Calculations on the (001) facet of tetragonal CrRh<sub>2</sub> [I4<sub>1</sub>/amd] (d<sub>slab</sub> = 22.6 Å) with vdW-DF (remark: doubtful: it includes the strain energy of another functional's geometry) yield an E<sub>surf</sub> of 2.29 J/m^2.
With DFT (PBEsol), we obtain for the (110) facet of tetragonal RhCo<sub>2</sub>Ni [P4mm] (d<sub>slab</sub> = 7.2 Å) an E<sub>surf</sub> of 2.65 J/m^2.
Calculations on the (100) facet of tetragonal AuAsO<sub>4</sub> [I-4] (d<sub>slab</sub> = 9.0 Å) with r2SCAN+D3(BJ) yield an E<sub>surf</sub> of 0.60 J/m^2.
With DFT (PBEsol), we obtain for the (001) facet of orthorhombic LiO<sub>2</sub> (lithium superoxide) [Pbca] (d<sub>slab</sub> = 11.0 Å) an E<sub>surf</sub> of 0.34 J/m^2.
With r2SCAN+D3(BJ)-ATM+SOC, we obtain for the (010) surface of FrNa2Bi [Pmmn] (7.6 Å film) an E<sub>surf</sub> of 0.30 J/m^2.
With EAM (force field), we obtain for the (110) surface of Ti3Co2Al [P4/mmm] (6.0 Å film) an E<sub>surf</sub> of 1.50 J/m^2.
Calculations on the (001) surface of rock-salt SrS [Fm-3m] (17.9 Å film) with revTPSS (remark: doubtful: it includes the strain energy of another functional's geometry) yield an E<sub>surf</sub> of 0.41 J/m^2.
Calculations on the (100) facet of tetragonal Sc<sub>4</sub>SiPS<sub>2</sub> [I-4m2] (d<sub>slab</sub> = 10.5 Å) with HSE06 hybrid DFT (remark: doubtful: it includes the strain energy of another functional's geometry) yield an E<sub>surf</sub> of 0.74 J/m^2.
With PET-OMat-S (machine-learned potential), we obtain for the (100) surface of LaAu2ZnGa [I-4m2] (8.6 Å film) an E<sub>surf</sub> of 0.86 J/m^2.
With r2SCAN+SOC, we obtain for the (001) facet of monoclinic Sr<sub>2</sub>Pt<sub>2</sub>Al<sub>3</sub> [C2/m] (d<sub>slab</sub> = 6.5 Å) (remark: doubtful: it includes the strain energy of another functional's geometry) an E<sub>surf</sub> of 1.18 J/m^2.
With PET-OMat-S (machine-learned potential), we obtain for the (010) surface of WMo2Ge6 [Immm] (16.4 Å film) an E<sub>surf</sub> of 1.27 J/m^2.
Calculations on the (001) facet of monoclinic Pt<sub>2</sub>Ni<sub>5</sub> [C2/m] (d<sub>slab</sub> = 17.0 Å) with SevenNet-l3i5 (machine-learned potential) yield an E<sub>surf</sub> of 2.38 J/m^2.
Calculations on the (11-20) facet of rhombohedral Au<sub>2</sub>In<sub>2</sub>SnBi [R3m] (d<sub>slab</sub> = 6.9 Å) with r2SCAN meta-GGA yield an E<sub>surf</sub> of 0.55 J/m^2.
With PET-OMat-S (machine-learned potential), we obtain for the (10-11) facet of rhombohedral Sb<sub>3</sub>Te<sub>2</sub> [R-3m] (d<sub>slab</sub> = 10.9 Å) an E<sub>surf</sub> of 0.27 J/m^2.
Calculations on the (11-20) facet of rhombohedral SnHgS<sub>2</sub> [R-3m] (d<sub>slab</sub> = 7.3 Å) with rMS-RPBEl (remark: doubtful: it includes the strain energy of another functional's geometry) yield an E<sub>surf</sub> of 0.08 J/m^2.
With DFT (PBEsol), we obtain for the (010) facet of monoclinic HfNb<sub>2</sub>MoC<sub>4</sub> [C2/m] (d<sub>slab</sub> = 6.3 Å) an E<sub>surf</sub> of 3.21 J/m^2.
Calculations on the (100) facet of tetragonal FePtNi<sub>2</sub> [I4/mmm] (d<sub>slab</sub> = 3.6 Å) with HSE06 hybrid DFT (remark: doubtful: it includes the strain energy of another functional's geometry) yield an E<sub>surf</sub> of 1.85 J/m^2.
With SevenNet-0 (machine-learned potential), we obtain for the (010) facet of orthorhombic La<sub>3</sub>Ga<sub>3</sub>Ge [Imm2] (d<sub>slab</sub> = 8.8 Å) an E<sub>surf</sub> of 0.82 J/m^2.
With rev-vdW-DF2, we obtain for the (010) facet of monoclinic TaSiC<sub>2</sub> [Cm] (d<sub>slab</sub> = 8.1 Å) (remark: doubtful: it includes the strain energy of another functional's geometry) an E<sub>surf</sub> of 2.23 J/m^2.
With PET-OMAD-S (machine-learned potential), we obtain for the (010) facet of orthorhombic WPt<sub>2</sub>Ge<sub>3</sub> [Pmc2<sub>1</sub>] (d<sub>slab</sub> = 9.3 Å) an E<sub>surf</sub> of 2.09 J/m^2.
With DFT (PBEsol), we obtain for the (11-20) surface of ScAuIn [P-6m2] (4.7 Å film) an E<sub>surf</sub> of 1.18 J/m^2.
Calculations on the (110) facet of tetragonal Hf<sub>3</sub>RuZn<sub>2</sub> [P4/mmm] (d<sub>slab</sub> = 6.9 Å) with MACE-MPA-0 (machine-learned potential) yield an E<sub>surf</sub> of 1.69 J/m^2.
With r2SCAN+rVV10, we obtain for the (11-20) surface of Mo3RuCo2Si3 [P3m1] (5.9 Å film) (remark: doubtful: it includes the strain energy of another functional's geometry) an E<sub>surf</sub> of 2.58 J/m^2.
Measurements on Co (Fm-3m) find a mean surface energy of 2.282 J/m² (high temperature, near melting point). With PET-OMat-S (machine-learned potential), we obtain for the (111) facet of fcc cobalt (d<sub>slab</sub> = 10.0 Å) an E<sub>surf</sub> of 2.07 J/m^2.